DFT results

bare Mo(110) substrate, ordered monolayer of the phosphonic acid C4H11O3P (R-PO(OH)2 → RPO3H* + ½ H2, R = butyl), 4.09 molecules per nm², 2 per cell
functional: rev-vdW-DF2
remark: this kind of calculation missed its lab check
molecular layer thickness, taken as the vertical distance from the uncoated surface's top atom to the layer's top atom, H not counted: 7.1 Å

one Cu atom on free-standing monolayer 1H-WS2 with two neighbouring empty S columns, where it lands, in a periodic sheet of 77 atoms
functional: HSE06+rVV10 on r2SCAN+rVV10 geometries
top filled electronic level, measured from the vacuum level on the side where the atom sits: -5.57 eV
LUMO level, with the atom-side vacuum level as zero: -4.71 eV

a-In-Ga-O (cation ratio In:Ga = 3:1), In atom (bonded to 6 O; 2.70 Å from the defect) at interstitial H (charge +1; as a hydroxyl; nearest metals In at 2.5 Å, In at 2.7 Å, In at 2.7 Å, In at 2.9 Å and In at 3.0 Å)
functional: r2SCAN meta-GGA
remark: such values missed their lab check, which had only other elements; a learned potential made the glass; includes a lasting rearrangement of the glass; the sign means little, as η is near 1
C_Q(¹¹⁵In): -249 MHz
electric-field-gradient (EFG) asymmetry η: 0.98

Cu at the Σ5 symmetric tilt grain boundary on the (310) plane with [001] tilt axis in fcc Ir, one solute atom per 0.94 nm²
functional: DFT (PBEsol)
remark: the same calculation in r2SCAN missed its lab check
lowest segregation energy, referenced to a substitutional site in bulk Ir (negative values favour segregation): -0.23 eV

thermal ALD of RuSi on Ru/Si-terminated CsCl-type RuSi(110) from RuCp2, then SiH3CH3, doses: 10 Pa for 2 s then 100 Pa for 10 s, with 5 s purges
functional: a mean-field microkinetic model on optB88-vdW//rev-vdW-DF2 (worse than guessing on published processes)
remark: this model missed its lab check; growth from the precursor alone may be false; the model has no sink for the precursor's carbon, so any that stays limits growth; no growth of RuSi, with solid SiC favoured; that may be false, as this functional puts deposition too far uphill
net Ru GPC at 200 °C: 0.00 atoms/nm²
net Si GPC at 200 °C: 0.00 atoms/nm²

B3 AlSb, Cl incorporated on the Sb sublattice, with the pure elements as reservoirs
functional: r2SCAN+rVV10 with HSE06 band edges
remark: not checked against measurements
formation energy with the Fermi level at midgap: 0.74 eV
most stable charge state with the Fermi level at midgap: 0.00 e

β-Si$_3$N$_4$, Hf incorporated on the Si sublattice paired with C incorporated on the Si sublattice, charge -1, C1 but nearly Cs symmetry, local vibrational mode: the only one, mainly a stretch of N-C
functional: r2SCAN meta-GGA
harmonic vibrational frequency shift on substituting ¹³C for the defect's ¹²C: -26.7 cm⁻¹
Δω$_{harm}$ (¹⁴N → ¹⁵N at an N site 1.38 Å from the defect C): -16.4 cm⁻¹

Ti at the Σ5 (210)[001] symmetric tilt grain boundary in fcc Cu, substituting for Cu, 1.17 solute atoms per nm²
functional: LAK + Landauer transport
remark: the same calculation in r2SCAN missed its lab check on pure metals' clean boundaries; the solute changed the boundary's structure; may not be converged
solute-induced increase in specific grain boundary resistance: 0.157 fΩ m²
ASR (area-specific resistance): 0.302 fΩ m²
mean electron reflectance: 25.9 %
area-normalised Landauer conductance, G/A: 0.8558 ×10¹⁵ S/m²